Formula  Method  Remark  Result
glassy (Hf0.54Si0.24Ti0.11Zr0.11)O2  r2SCAN  a learned potential made the glass  static dielectric constant 15.8
amorphous Sn67In25Ga8 oxide  r2SCAN+rVV10  a learned potential made the glass  density 6.642 g/cm³; Young's modulus 122 GPa; mean coordination of the cations 5.81; mean bond length 2.083 Å; formation energy -1.78 eV/atom
glassy germanium-selenium (22 at.% Ge and 78 at.% Se)  HSE06  a learned potential made the glass  calculated gap without tail states 2.34 eV
glassy Sb3Te2  r2SCAN+rVV10  a learned potential made the glass  density 6.004 g/cm³; Young's modulus 24.0 GPa; formation energy 0.0497 eV/atom
amorphous Al53Hf29Si18 oxide  r2SCAN+rVV10  a learned potential made the glass  density 5.072 g/cm³; Young's modulus 131 GPa; mean coordination of the cations 4.98; mean bond length 1.893 Å; formation energy -3.30 eV/atom
glassy In19.3Sn9.6Si4.8Al3.3O62.9  r2SCAN  a learned potential made the glass  static dielectric constant 14.0
glassy In19.1Al10.3Sn8.8O61.8  r2SCAN with HSE06's shift  a learned potential made the glass  refractive index at 633 nm 1.987
amorphous Y78Zr22 oxide  r2SCAN  a learned potential made the glass  static dielectric constant 18.9
glassy Si22.3Zn9.7P3.9O64.1  r2SCAN+rVV10  a learned potential made the glass  density 2.829 g/cm³; Young's modulus 58.4 GPa; mean coordination of the cations 3.98; mean bond length 1.704 Å; formation energy -2.60 eV/atom
glassy Hf25.8Al6.3La2.8O65.2  r2SCAN with HSE06's shift  a learned potential made the glass  calculated Tauc gap 5.54 eV; refractive index at 633 nm 2.023
amorphous Zr54Ta27Hf19 oxide  r2SCAN  a learned potential made the glass  static dielectric constant 22.5
amorphous Hf71Ba17Al12 oxynitride with 25% N  r2SCAN with HSE06's shift  a learned potential made the glass  calculated Tauc gap 3.90 eV; refractive index at 633 nm 2.142